Simulation summary

We ran BEEF-vdW on rescaled rev-vdW-DF2 geometries on one H dopant at a first-layer Mo lattice site of the Mo(100) slab (H sitting off-center within the vacancy, E_f of the vacancy included) (remark: the same calculation in rev-vdW-DF2 missed its lab check on pure metals; metastable, as the impurity lies lower away from the site) and found that its H-for-Mo substitution energy vs. ½ H2(g) and bulk Mo is 0.06 eV and its segregation energy ΔE_seg referenced to a like site 4.6 Å beneath the surface (negative values favour this site) is -3.06 eV.
When Sc_Al in RhAl(110) (top surface layer, Al/Rh-terminated) is calculated with BEEF-vdW on rescaled rev-vdW-DF2 geometries (remark: the same calculation in rev-vdW-DF2 missed its lab check on pure metals), the formation energy of substitutional Sc on the Al site (referenced to the elemental solids) is -0.33 eV and the segregation energy ΔE_seg referenced to a like site 4.3 Å beneath the surface (negative values favour this site) is -0.45 eV.